First-principles data

Formula & Symmetry & Case & Functional & Remark & Defect formation energy [eV] \\
\hline
Hg$_{3}$Se$_{2}$Te & Pmm2 & V$_{Se}^{×}$ defect (site 2 of 3), 24-atom supercell, elemental reference states & rev-vdW-DF2 & doubtful: it includes the strain energy of another functional's geometry & 1.03 \\
AgRhF$_{5}$ & C2/c & V$_{F}^{×}$ defect (site 1 of 3), 28-atom supercell, elemental reference states & BLYP & doubtful: it includes the strain energy of another functional's geometry & 2.94 \\
Li2MnTeO6 & C2 & neutral H interstitial, 30-atom cell, from the pure elements & HSE06 & - & -1.12 \\
Ti$_{5}$Ta$_{5}$Si$_{6}$ & Amm2 & V$_{Ti}^{×}$ defect (8-fold site), 32-atom supercell, elemental reference states & r²SCAN+SOC & doubtful: it includes the strain energy of another functional's geometry & 2.69 \\
HfSn$_{3}$S$_{3}$Se$_{5}$ & P3m1 & Se$_{Sn}^{×}$ defect (site 3 of 3), 36-atom supercell, elemental reference states & HSE06+D3(BJ) & doubtful: it includes the strain energy of another functional's geometry & 2.47 \\
Ti$_{2}$VO$_{5}$ & C2/c & v$_{O}^{×}$ defect (next to 2 Ti and 1 V), 32-atom supercell, elemental reference states & HSE06 & doubtful: it includes the strain energy of another functional's geometry & 6.05 \\
In$_{9}$Ga$_{2}$Sn & Pmmm & V$_{In}^{×}$ defect (site 6 of 6), 24-atom supercell, elemental reference states & SCAN+rVV10 & doubtful: it includes the strain energy of another functional's geometry & 0.04 \\
Hf$_{2}$TaMoSi$_{2}$ & Pmn2$_{1}$ & V$_{Hf}^{×}$ defect (9-fold site), 24-atom supercell, elemental reference states & PBEsol & - & 5.08 \\
Ta$_{2}$WMoS$_{8}$ & P3m1 & S$_{W}^{×}$ defect, 48-atom supercell, elemental reference states & r²SCAN+D3(BJ) & - & 6.39 \\
Sc$_{5}$In$_{2}$Al & I4/mmm & V$_{Sc}^{×}$ defect (next to 2 Al, 4 In and 6 Sc), 32-atom supercell, elemental reference states & SevenNet-l3i5 (machine-learned potential) & - & 1.33 \\
BeZnSn$_{2}$As$_{4}$ & I-42m & V$_{Sn}^{×}$ defect, 32-atom supercell, elemental reference states & PET-OMAD-S+D3(BJ) (machine-learned potential) & - & 3.64 \\
CdSnGe$_{2}$O$_{7}$ & Imma & Sn$_{Cd}^{×}$ defect, 44-atom supercell, elemental reference states & SCAN & doubtful: it includes the strain energy of another functional's geometry & 1.36 \\